Q: What does r2SCAN+rVV10 give for a surface In atom (bonded to H and 3 P; 0.1 Å below the adsorbate-free surface's top heavy atom) beside the adsorbed product of the step H2 → H* + H* (H2 dissociates at a bond to H) on pristine InP(110) (at a coverage of 0.68/nm²) (remark: the product may have lower forms)?
A: The bond length In-H is 1.73 Å, the shortest bond length In-P is 2.54 Å and the longest bond length In-P is 2.66 Å.